DFT results

We ran r2SCAN+rVV10 on an orthorhombic Pb₂HfS₄(010) slab (No. 55) and found that its surface energy is 0.36 J m-2. When a triclinic HfGe₇Si₄Se₂₄(201) slab (No. 1) is calculated with r2SCAN+rVV10 (remark: may be polar), the surface energy is 0.61 J m-2. We ran r²SCAN on a monoclinic Cs₂PbS₃(101̄) slab (No. 12) and found that its surface energy is 0.18 J m-2. We ran r²SCAN on a monoclinic Ti₆CN₃(101̄) slab (No. 11) and found that its surface energy is 2.17 J m-2.